Computed values

Calculations on tetragonal bismuth chloride oxide (-1% strain applied along the [001] axis) with HSE06@PBE yield a calculated electronic band gap of 3.63 eV. In experiments on unstrained BiOCl (P4/nmm), the band gap is 3.3 eV. Calculations on Si2GeO6 (C222, orthorhombic) ((001) plane strained biaxially by -1.6%) with HSE06@PBE yield a calculated electronic band gap of 6.56 eV. Calculations on Cd2GeSiO6 (R3, rhombohedral) with GW (G0W0 from PBE) yield a calculated electronic band gap of 3.68 eV. Calculations on ZnCdMg2O4 (P3m1, trigonal) (at a pressure of 3 GPa) with GW (G0W0 from PBEsol) yield a calculated electronic band gap of 2.20 eV.